Calculated properties

When Zn2MgO3 [P-3m1] is calculated with HSE, the volume per atom is 9.6 Å3/atom.
When Ta3Mg2LiO10 [Amm2] is calculated with r²SCAN, the conduction-band effective mass is 1.40 m_0.
We ran r2SCAN with spin-orbit coupling on Bi2YLi3 [Pmn2_1] and found that its valley splitting energy at the top of the valence band with the r2SCAN meta-GGA is 0.000 meV.
When InK5B6O12 [C2] is calculated with r2SCAN with independent particles and HSE06's gap, at 589 nm, the double refraction at 589 nm (if that is longer than the direct-gap wavelength) is 0.097 and the refractive index n at 589 nm (below the direct band gap) is 1.67.
When ordered Na0.5Li0.5BaSb [Pmmn] is calculated with GGA-PBE, the total magnetic moment per atom is 0.00 Bohr magnetons per atom.
We ran an independent-particle absorption spectrum (PBE+D3, shifted to HSE06's gap) on As3Se4I [R3m] (gap: HSE06, wavelength: 589, thickness: 100) and found that its computed offset of the absorption edge above Eg is 0.07 eV, its difference in optical absorption threshold between polarizations is 0.02 eV, its optical absorption coefficient α at 589 nm is 59.36 per μm and its photovoltaic efficiency limit for an absorber thickness of 100 nm is 21.1 %.
When ScZn2NaO4 [R-3m] (temperature: 300, carriers: electrons, doping: 19) is calculated with r2SCAN's bands with HSE06's correction to the gap (without spin-orbit coupling), the computed bandgap used in the calculation is 3.75 eV.
We ran Boltzmann equation in PET-MAD, on a structure that the potential relaxed and DFT didn't on KSb [I4/mmm] (temperature: 300) and found that its ratio of coherences' conductivity κC to total lattice thermal conductivity at 300 K (Boltzmann equation, machine-learned force field) is 6 %, its relative weight of the four-phonon channel in the scattering of phonons that carry heat, from MLIP-based Boltzmann transport at 300 K is 10 % and its MLIP-BTE mean free path Λ50 at 50% thermal conductivity accumulation at 300 K is 21.0 nm.